Computed values

[HSE06] RbBrF in I4/mmm, tetragonal: theoretical bandgap energy = 3.51 eV
[HSE06] KMnP in P4/nmm, tetragonal: theoretical bandgap energy = 2.13 eV
[r²SCAN] beryllium chromate in I-4, tetragonal: theoretical bandgap energy = 2.87 eV
[r²SCAN] La2NI3 in C2/c: theoretical bandgap energy = 2.63 eV
[HSE06] Cs₂Pd₃S₄ in Fmmm, orthorhombic: theoretical bandgap energy = 2.39 eV
[HSE06] Ba₃AsN in P6₃/m, hexagonal: theoretical bandgap energy = 1.70 eV
[HSE06] Ba₂OS in R-3m, rhombohedral: theoretical bandgap energy = 3.05 eV
[r²SCAN+rVV10] Rb₂K₂CdP₂ in R-3m, rhombohedral: theoretical bandgap energy = 0.99 eV
[r²SCAN] MgB2C2 in P-3m1: theoretical bandgap energy = 2.41 eV
[HSE06] KBiOF₂ in P4/nmm, tetragonal: theoretical bandgap energy = 5.04 eV
[DD-r²SCANH with spin-orbit coupling] CsCuS in Cmcm, orthorhombic: theoretical bandgap energy = 3.33 eV
[HSE06] Li₂PbCl₆ in R3, rhombohedral: theoretical bandgap energy = 2.71 eV